First-principles data

Calculations on InCoTiSc in P4mm, No. 99 with PBEsol yield a formation energy from the elements of -0.4 eV per atom.

With SCAN+rVV10, we obtain for MnTe5F in P-1, No. 2 (remark: doubtful: it includes the strain energy of another functional's geometry) a formation energy from the elements of -0.6 eV per atom.

Calculations on Zr4Hf4CN in C2/m, No. 12 with optPBE-vdW (remark: doubtful: it includes the strain energy of another functional's geometry) yield a formation energy from the elements of -0.6 eV per atom.

Calculations on MoHfSnS6 in P3m1, No. 156 with HSE06 (remark: doubtful: it includes the strain energy of another functional's geometry) yield a formation energy from the elements of -0.8 eV per atom.

Calculations on MoWY2Si2C in Cm, No. 8 with SCAN (remark: doubtful: it includes the strain energy of another functional's geometry) yield a formation energy from the elements of -0.6 eV per atom.

With MACE-MPA-0 (machine-learned potential), we obtain for HfZnMgO4 in Imma, No. 74 a formation energy from the elements of -2.8 eV per atom.

Calculations on Sn2AgCa in P4/nmm, No. 129 with PET-MAD-S 1.6 (machine-learned potential) yield a formation energy from the elements of -0.3 eV per atom.

With r2SCAN, we obtain for PdRu3Sc4 in I4/mmm, No. 139 a formation energy from the elements of -0.7 eV per atom.